Compound & Symmetry & Theory & Calculated smallest direct gap [eV] \\
\hline
HgCd$_{3}$Se$_{2}$Te$_{2}$ & P3m1 & HSE06 & 0.551 \\